First-principles data

| compound | case | theory | remark | result |
|---|---|---|---|---|
| O-deficient site (V_O) with 2 H added, close to the a-HfO2/a-InGa3Zn2O8 interface | at a depth of 1.4 Å in amorphous InGa3Zn2O8 from interface 1 | r²SCAN | one site in one model; one charge is only metastable; the passivant doesn't stay bonded at the defect; includes a wider rearrangement of the stack; the same calculation in HSE06 missed its lab check | thermodynamic charge-state transition energy (+4/+3) measured from the valence band top of amorphous InGa3Zn2O8 4.54 eV; thermodynamic charge-state transition energy (+2/+1) measured from the valence band top of amorphous InGa3Zn2O8 4.72 eV; thermodynamic charge-state transition energy (+2/0) measured from the valence band top of amorphous InGa3Zn2O8 3.18 eV |
| interstitial-type H defect near the boundary of non-crystalline Al2O3 on non-crystalline InGa3Zn2O8 | 0.6 Å inside a-InGa3Zn2O8 from interface 1, coordinated by 1 O (q = +1) or 1 Zn (q = -1) | r²SCAN | one site in one model; one charge is only metastable; the same calculation in HSE06 missed its lab check | thermodynamic charge-state transition energy (+1/0) measured from the valence band top of amorphous InGa3Zn2O8 4.22 eV |